{"compound": "MgCd2SeTe2", "space_group": "Imm2, orthorhombic", "method": "DFT (LDA)", "calculated largest energy gap near the Fermi level [eV]": 0.762, "calculated ε(lowest unoccupied) − ε(highest occupied) [eV]": 0.762}